Calculated properties

When monoclinic bismuth titanium fluoride BiTiF<sub>7</sub> in P2<sub>1</sub> is calculated with DFT (r2SCAN), the D<sub>calc</sub> is 4.83 g/cm^3, the formation energy ΔE<sub>cp</sub> relative to the most competing phases is -32 meV/atom and the E<sub>coh</sub> is 4.66 eV per atom. We ran DFT (r2SCAN) on cubic strontium platinum phosphide Sr<sub>3</sub>Pt<sub>3</sub>P<sub>8</sub> in I-43m and found that its D<sub>calc</sub> is 6.23 g/cm^3, its formation energy ΔE<sub>cp</sub> relative to the most competing phases is 72 meV/atom, its E<sub>coh</sub> is 4.47 eV per atom and its DOS at E<sub>F</sub> is 0.27 per eV per atom. When rhombohedral KNb(BO<sub>3</sub>)<sub>2</sub> in R-3 is calculated with DFT (r2SCAN), the D<sub>calc</sub> is 3.31 g/cm^3, the formation energy ΔE<sub>cp</sub> relative to the most competing phases is 20 meV/atom and the E<sub>coh</sub> is 6.35 eV per atom. When orthorhombic potassium copper sulfide KCuS in Pnma is calculated with r2SCAN+rVV10, the D<sub>calc</sub> is 2.61 g/cm^3, the formation energy ΔE<sub>cp</sub> relative to the most competing phases is 24 meV/atom and the E<sub>coh</sub> is 3.54 eV per atom. When Pd2I3Br in P21 is calculated with DFT (r2SCAN), the D<sub>calc</sub> is 5.36 g/cm^3, the formation energy ΔE<sub>cp</sub> relative to the most competing phases is 24 meV/atom and the E<sub>coh</sub> is 2.52 eV per atom. We ran DFT (r2SCAN) on RaPbO3 in Pm-3m and found that its D<sub>calc</sub> is 9.78 g/cm^3, its formation energy ΔE<sub>cp</sub> relative to the most competing phases is -25 meV/atom, its E<sub>coh</sub> is 4.38 eV per atom and its DOS at E<sub>F</sub> is 0.13 per eV per atom. In the lab, Al2O3 (Pna21) shows a density of 3.72 g/cm³ (κ). In the lab, Al2O3 (phase not stated) shows a cohesive energy of 6.386 eV per atom (heats of formation). We ran DFT (r2SCAN) on kappa-alumina and found that its D<sub>calc</sub> is 3.77 g/cm^3, its formation energy ΔE<sub>cp</sub> relative to the most competing phases is 24 meV/atom and its E<sub>coh</sub> is 6.43 eV per atom. We ran r2SCAN+rVV10 on alpha-nitrogen trifluoride in Pnma and found that its D<sub>calc</sub> is 2.28 g/cm^3, its formation energy ΔE<sub>cp</sub> relative to the most competing phases is -490 meV/atom and its E<sub>coh</sub> is 2.40 eV per atom. We ran r2SCAN+rVV10 on rhombohedral barium calcium selenide BaCa<sub>3</sub>Se<sub>4</sub> in R-3m and found that its D<sub>calc</sub> is 4.23 g/cm^3, its formation energy ΔE<sub>cp</sub> relative to the most competing phases is 32 meV/atom and its E<sub>coh</sub> is 4.78 eV per atom. When CuAsTeSe in P21/m is calculated with r2SCAN+rVV10, the D<sub>calc</sub> is 5.75 g/cm^3, the E<sub>coh</sub> is 3.15 eV per atom and the DOS at E<sub>F</sub> is 0.325 per eV per atom. When tetragonal CdZn(CN<sub>2</sub>)<sub>2</sub> in I-42d is calculated with r2SCAN+rVV10, the D<sub>calc</sub> is 3.68 g/cm^3, the formation energy ΔE<sub>cp</sub> relative to the most competing phases is 46 meV/atom and the E<sub>coh</sub> is 4.75 eV per atom. We ran DFT (PBEsol) on tetragonal scandium titanium nitride ScTiN<sub>2</sub> in I4<sub>1</sub>/amd and found that its D<sub>calc</sub> is 4.97 g/cm^3, its formation energy ΔE<sub>cp</sub> relative to the most competing phases is 25 meV/atom and its DOS at E<sub>F</sub> is 0.32 per eV per atom. When 2H-AgCoO2 in P63/mmc is calculated with r2SCAN+U, the D<sub>calc</sub> is 7.57 g/cm^3 and the formation energy ΔE<sub>cp</sub> relative to the most competing phases is -84 meV/atom. We ran DFT (r2SCAN) on monoclinic Pd-Au compound Pd<sub>5</sub>Au<sub>7</sub> in C2/m and found that its D<sub>calc</sub> is 16.14 g/cm^3, its E<sub>coh</sub> is 3.82 eV per atom and its DOS at E<sub>F</sub> is 0.257 per eV per atom. We ran DFT (r2SCAN) on tetragonal yttrium copper silicide YCu<sub>2</sub>Si<sub>2</sub> in I4/mmm and found that its D<sub>calc</sub> is 5.80 g/cm^3, its formation energy ΔE<sub>cp</sub> relative to the most competing phases is -100 meV/atom, its E<sub>coh</sub> is 4.88 eV per atom and its DOS at E<sub>F</sub> is 0.23 per eV per atom. When rhombohedral magnesium tantalum nitride MgTaN<sub>2</sub> in R-3m is calculated with DFT (r2SCAN), the D<sub>calc</sub> is 9.36 g/cm^3, the formation energy ΔE<sub>cp</sub> relative to the most competing phases is 95 meV/atom, the E<sub>coh</sub> is 6.07 eV per atom and the DOS at E<sub>F</sub> is 0.25 per eV per atom. When Hf3Ti2TaN6 in P63/mmc is calculated with DFT (r2SCAN), the D<sub>calc</sub> is 11.48 g/cm^3, the formation energy ΔE<sub>cp</sub> relative to the most competing phases is 91 meV/atom, the E<sub>coh</sub> is 7.17 eV per atom and the DOS at E<sub>F</sub> is 0.29 per eV per atom. When half-Heusler ZrPtSn is calculated with DFT (r2SCAN), the D<sub>calc</sub> is 10.37 g/cm^3, the formation energy ΔE<sub>cp</sub> relative to the most competing phases is -266 meV/atom and the E<sub>coh</sub> is 6.00 eV per atom. When tetragonal BaCdPF in P4/nmm is calculated with DFT (r2SCAN), the D<sub>calc</sub> is 5.53 g/cm^3, the formation energy ΔE<sub>cp</sub> relative to the most competing phases is -8 meV/atom and the E<sub>coh</sub> is 3.89 eV per atom. When tetragonal MoO(OH) in I4/m is calculated with r2SCAN+U, the D<sub>calc</sub> is 4.49 g/cm^3 and the formation energy ΔE<sub>cp</sub> relative to the most competing phases is 85 meV/atom. When cubic terbium hafnium oxide Tb<sub>2</sub>Hf<sub>2</sub>O<sub>7</sub> in Fd-3m is calculated with DFT (r2SCAN), the D<sub>calc</sub> is 9.10 g/cm^3 and the formation energy ΔE<sub>cp</sub> relative to the most competing phases is 21 meV/atom. When MgNiPdSb in P4/nmm is calculated with DFT (r2SCAN), the D<sub>calc</sub> is 8.22 g/cm^3, the formation energy ΔE<sub>cp</sub> relative to the most competing phases is 107 meV/atom, the E<sub>coh</sub> is 3.64 eV per atom and the DOS at E<sub>F</sub> is 0.38 per eV per atom. As measured, Be (HCP, P63/mmc) has a density of 1.85 g/cm³ (298 K). When rhombohedral beryllium in R-3m is calculated with vdW-DF3-opt2, the D<sub>calc</sub> is 1.92 g/cm^3, the formation energy ΔE<sub>cp</sub> relative to the most competing phases is 20 meV/atom and the DOS at E<sub>F</sub> is 0.05 per eV per atom. When rhombohedral Gd-Mn-Ni-Cu compound Gd<sub>2</sub>Mn<sub>2</sub>Ni<sub>6</sub>Cu<sub>9</sub> in R-3m is calculated with DFT (r2SCAN), the D<sub>calc</sub> is 8.91 g/cm^3, the E<sub>coh</sub> is 4.21 eV per atom and the DOS at E<sub>F</sub> is 0.538 per eV per atom. Measurements on ZrSiO4 (I41/amd) find a density of 4.6 g/cm³ (zircon, 298 K). We ran DFT (r2SCAN) on tetragonal zirconium silicate in I4<sub>1</sub>/amd and found that its D<sub>calc</sub> is 4.63 g/cm^3, its formation energy ΔE<sub>cp</sub> relative to the most competing phases is -40 meV/atom and its E<sub>coh</sub> is 7.04 eV per atom. When tetragonal Ag<sub>2</sub>CdGeTe<sub>4</sub> in I-4 is calculated with DFT (r2SCAN), the D<sub>calc</sub> is 5.85 g/cm^3, the formation energy ΔE<sub>cp</sub> relative to the most competing phases is -5 meV/atom and the E<sub>coh</sub> is 2.69 eV per atom. We ran r2SCAN+rVV10 on LaAsSe in Pnma and found that its D<sub>calc</sub> is 6.30 g/cm^3, its formation energy ΔE<sub>cp</sub> relative to the most competing phases is -77 meV/atom and its E<sub>coh</sub> is 5.14 eV per atom. When triclinic indium niobium oxide InNbO<sub>3</sub> in P1 (no spin) is calculated with DFT (r2SCAN), the D<sub>calc</sub> is 5.64 g/cm^3. We ran r2SCAN+U on Sr2RhMoO6 in I4/m and found that its D<sub>calc</sub> is 6.32 g/cm^3 and its formation energy ΔE<sub>cp</sub> relative to the most competing phases is 52 meV/atom. We ran DFT (r2SCAN) on trigonal cesium mercury aluminum telluride CsHg<sub>2</sub>AlTe<sub>4</sub> in P3<sub>1</sub>21 and found that its D<sub>calc</sub> is 5.68 g/cm^3, its formation energy ΔE<sub>cp</sub> relative to the most competing phases is 23 meV/atom and its E<sub>coh</sub> is 2.37 eV per atom. In the lab, Sb2Te3 (R-3m) shows a cohesive energy of 2.53 eV per atom (heats of formation). In the lab, Sb2Te3 (rhombohedral, R-3m) shows a density of 6.5 g/cm³. We ran r2SCAN+rVV10 on orthorhombic antimony telluride in Pnma and found that its D<sub>calc</sub> is 6.18 g/cm^3, its formation energy ΔE<sub>cp</sub> relative to the most competing phases is 29 meV/atom and its E<sub>coh</sub> is 2.72 eV per atom. When KCaMoReO8 in P2/c is calculated with DFT (r2SCAN), the D<sub>calc</sub> is 4.67 g/cm^3, the formation energy ΔE<sub>cp</sub> relative to the most competing phases is 22 meV/atom and the E<sub>coh</sub> is 5.62 eV per atom.